DFT results

When Cl_S in RbPt2S3 (space group R-3m) is calculated with DD-RSH-CAM, the (0/+1) charge transition level above the VBM is 1.35 eV, the (0/+1) charge transition level below the CBM is 1.24 eV, the (-1/0) charge transition level above the VBM is 2.11 eV and the (-1/0) charge transition level below the CBM is 0.48 eV.

We ran r²SCAN with HSE06 band edges on H_i in Zr2ON2 (space group P1) (at the chemical potential limit most favorable to the defect) and found that its energy of defect formation with the Fermi level at the gap centre is 0.43 eV.

We ran r²SCAN on a Pt5Al3(041) slab (space group Pbam) (Pt2Al termination above PtAl) and found that its work function is 5.1 eV.

When a SrPtIn(100) slab (space group Pnma) (Sr termination above In) is calculated with r²SCAN, the scalar surface stress ½ Tr f (positive if tensile) is 1.4 N/m.

When CuAu-ordered Ga2AsP (space group P-4m2) is calculated with r²SCAN, the energy above hull (E_hull) is 8 meV per atom, the cohesive energy (E_coh) is 3.47 eV atom⁻¹ and the density ρ is 4.75 g/cm³.

We ran r²SCAN with HSE06 band edges on O on N's site in Sc2(CN2)3 (space group R-3c) (in equilibrium with the phases into which the crystal would decompose) and found that its E_form at the VBM (q = +1) is -0.41 eV, its E_form at the VBM (q = 0) is 3.03 eV and its E_form at the VBM (q = -1) is 5.88 eV.

We ran DD-RSH-CAM on Mg_Ga in α-Ga4GeO8 (4i site at (0.24, 0, 0.64)) (remark: further charges may be stable) and found that its ZPL position for electron capture by a center of charge 0 is 3.58 eV, its relaxation energy E_rel (electron capture, initial charge 0) is 1.50 eV, its ⟨ħω⟩ (e⁻ capture, initial q = 0) is 59 meV, its lower bound on the electron–phonon coupling strength (Huang–Rhys S) for electron capture at defect charge 0 is 25.5, its classical activation energy for non-radiative electron capture by a centre of charge 0 is 0.73 eV and its luminescence band maximum for radiative capture of an electron by the defect with charge 0 is 2.09 eV.

We ran r²SCAN+U on a Ca3Mn2O6(001) slab (space group I4/mmm) (Mn termination above 2 O, from the bulk band edges) and found that its EA is 2.8 eV.

We ran DD-RSH-CAM on Ag_i in Ag3NSeO3 (space group R3c) and found that its (0/+1) charge transition level above the VBM is 2.50 eV and its (0/+1) charge transition level below the CBM is 0.08 eV.

We ran r²SCAN on a Sr6Al7O16(110) slab (space group I-43d) (half a plane of Al2O4 termination above Al, O, SrO2, AlO, Sr, 2 O, Sr2Al, 2 O, Sr, AlO, SrO2, O, Al and Al2O4) and found that its scalar surface stress ½ Tr f (positive if tensile) is 0.9 N/m.

We ran r²SCAN on a Mg8Pd2Zn(100) slab (space group C2/m) (Mg termination above Zn and, on the other side, Mg termination above Mg and MgPd) and found that its mean E_surf is 0.91 J m-2 and its mean tensile surface stress averaged over in-plane directions is 1.0 N/m.

When NaVO2(IO3)2·H2O (space group P21) is calculated with r²SCAN+rVV10, the heat of formation is -1.2 eV atom⁻¹.

When the (100) surface of ErCoSi (space group Pnma) (ending in Er over Co) is calculated with r²SCAN, the work function is 2.5 eV.

We ran HSE06 on a random solid solution of GaP1−xNx (x = 0.077) (space group F-43m) and found that its calculated electronic band gap is 1.9 eV.

When BaAs2F8 (space group C2/m) is calculated with r²SCAN+rVV10, the monolayer electron affinity is 2.08 eV, the layer thickness z_max − z_min from atomic coordinates is 5.31 angstrom, the repeat distance per layer in the bulk is 6.80 angstrom and the closest interlayer contact distance is 2.97 angstrom.

When β-tridymite SiO2 (space group P63/mmc) is calculated with r²SCAN, the shortest Si–O bond length is 1.60 angstrom.